Q: What does r²SCAN+rVV10 give for adsorbed SiH₃(NiPr₂) on the hydroxylated (001) surface of monoclinic HfO₂, with 7.6 bridging OH groups per nm² (coverage 0.95 per nm², intact)?
A: The shortest adsorbate–surface H–Hf distance is 2.00 Å, the shortest adsorbate–surface Si–O distance is 1.72 Å, the min. d(H···N), H-bond with surface O-H as the donor is 1.70 Å, the largest-magnitude change in Si-H bond length on adsorption (signed) is 0.256 Å, the largest-magnitude change in Si-N bond length on adsorption (signed) is 0.051 Å and the largest-magnitude change in C-N bond length on adsorption (signed) is 0.025 Å.